With rev-vdW-DF2, we obtain for the CH$_2$CH$_2$CHCHCH ring adsorbed on Ru(0001) (remark: this method missed its lab check) a formation energy relative to CH$_4$(g) and H$_2$(g) of 3.50 eV.